Simulation summary

Task: estimate the r2SCAN result for an O atom (bonded to 3 In and 1 Zn; to 3 In without the defect; 2.36 Å from the defect) at an O vacancy (charge +2; the missing O was bonded to 2 In, 1 Ga and 1 Zn; nearest metals Zn at 1.9 Å, Ga at 2.0 Å, In at 2.4 Å, In at 2.6 Å and Ga at 3.3 Å) in non-crystalline In–Ga–Zn oxide with [In]:[Ga]:[Zn] = 2:1:2 (remark: not checked against measurements; a learned potential made the glass; without the cell's charged background, about 0.2 eV higher per unit of positive charge; with the core hole its sign may differ).
Answer: initial-state O 1s binding-energy shift (relative to its element's mean in the defect-free film) 0.35 eV and initial-state O 1s binding-energy shift (relative to the same atom without the defect) 0.71 eV

Q: What does HSE06 give for an iridium interstitial (Irᵢ) in m-hafnium oxide (μ_tot(q = +1) = 0 μB, μ_tot(q = 0) = 1 μB) (remark: one charge is never the lowest (negative U); such values missed their lab check)?
A: The relaxation energy (charge +1, from the geometry of charge 0) is 2.02 eV, the Huang Rhys factor (charge +1, from the geometry of charge 0) is 83, the effective phonon energy (charge +1, along the +1/0 configuration coordinate) is 22 meV and the effective phonon energy (charge 0, along the +1/0 configuration coordinate) is 18 meV.

Q: What does B2GP-PLYP-D3(BJ)//ωB97X-D3(BJ) give for the electron-induced loss of a singly charged bromine cation from gas-phase AlF₂Br leaving neutral AlF₂ and 2 free electrons (remark: not checked against measurements)?
A: The thermochemical threshold energy at 0 K is 15.89 eV.

Task: estimate the PBE0-D3(BJ)//ωB97X-D3(BJ) result for the gas-phase ion-pair formation e⁻ + AsH(vinyl) → AsH⁻ + C2H3⁺ + e⁻ (remark: not checked against measurements).
Answer: thermochemical threshold energy at 0 K 10.70 eV

Task: estimate the r2SCAN result for one added water molecule (whole or as two hydroxyls) in amorphous In-Ga oxide (In:Ga = 1:1) (mean over sites next to voids) (remark: a learned potential made the glass; not checked against measurements, and a related check on crystals missed).
Answer: energy as two hydroxyls less that as the whole molecule -0.37 eV

Q: What does ωB97M-V//r²SCAN+rVV10 give for the reaction N-H* + MgCp2 → N-Mg(C5H5)* + CpH (first ligand exchange) on AlN(10-10), with one NH2 on each top Al and one H on each top N (0.93 nm² cell) (remark: r2SCAN+rVV10 missed its lab check on barriers; a higher saddle may lie on the way)?
A: The activation barrier (from the adsorbed state) is 1.14 eV, the transition-state energy (relative to the separated reactants) is -0.04 eV, the reverse barrier (from the adsorbed products) is 0.34 eV and the overall barrier (largest rise from any state to a later one, desorption included) is 1.29 eV.

Q: What does ωB97M-V//ωB97X-D3(BJ) give for the loss of CO from Fe(C₄H₆)(CO)₂ to give Fe(C₄H₆)(CO) in the gas phase (ligand: butadiene) (remark: not checked against measurements; a ground state's spin is unsure; spin-contaminated)?
A: The bond dissociation energy at 0 K is 1.07 eV.

Task: estimate the HSE06-D3(BJ)//r²SCAN+rVV10 result for the etch step (*Ge)(*GeH)(*Si)Si(OH) + HF(g) → (*Ge)(*Si)SiF(OH) + *GeH2 (HF breaking the Si-Ge dimer bond) on Si₀.₅Ge₀.₅(100) surface with OH on the Si atom and H on the Ge atom of every dimer, on alternating sides of the dimer row (scission of the 2.46 Å bond at the Si center initially coordinated by one O (1.66 Å), one Si (2.36 Å) and two Ge (2.40, 2.46 Å), 1.22 nm² cell) (remark: its k-points omit Γ, so the gap may be too wide; one random arrangement of the alloy).
Answer: calculated gap of the thin slab with its surface states (before the step) 1.89 eV, highest occupied level of the slab (before the step, relative to vacuum) -4.99 eV, lowest unoccupied level of the slab (before the step, relative to vacuum) -3.10 eV, calculated gap of the thin slab with its surface states (at the transition state) 1.87 eV and calculated gap of the thin slab with its surface states (with the products adsorbed) 1.96 eV

Q: What does transition-state theory on PBE0-D3(BJ)//ωB97M-V give for the gas-phase reaction B(iBu)3 → BH(iBu)2 + Me2C=CH2 (remark: not checked against measurements; the saddle lies below the separated products)?
A: The log10 of the high-pressure rate constant in s⁻¹ (200 °C) is 0.3, the log10 of the high-pressure rate constant in s⁻¹ (300 °C) is 2.5 and the log10 of the high-pressure rate constant in s⁻¹ (400 °C) is 4.1.

Task: estimate the r²SCAN+rVV10 on rescaled rev-vdW-DF2 geometries result for As substituting for one Ru atom in the first layer of the Ru(0001) surface (remark: the same calculation in rev-vdW-DF2 missed its lab check on pure metals).
Answer: substitution energy (As taken from gaseous AsH3 minus 3/2 H2, Ru returned to solid Ru) -2.23 eV and segregation energy (from the like site 4.2 Å deep, negative if this site is favored) -2.41 eV

Q: What does B3LYP-D4/C-PCM give for the oxidation of the Si-Ge bond in the SiGe cluster model SiH(GeH₃)F-GeH₃ by aqueous peracetic acid (reactants plus 3 explicit H2O, etchant conc. 1 M, multistep oxidative route) (remark: this method missed its lab check; ωB97M-V's barriers for Ge and SiGe are far above those from measured etch rates)?
A: The Gibbs energy rise at 25 °C (between the two points that set ωB97M-V's barrier) is 61.5 kJ/mol.

Q: What does rev-vdW-DF2 give for the elementary step CCHCH(O)CCC* + * → CCCCHO* + CHC* on Mo(110)?
A: The C-C distance in the transition state (breaking bond) is 1.96 Å, the magnitude of the transition state's imaginary frequency (rigid slab) is 266 cm-1, the net Bader charge on the adsorbate in the transition state is -3.26 e and the zero-point correction to the forward barrier is -0.06 eV.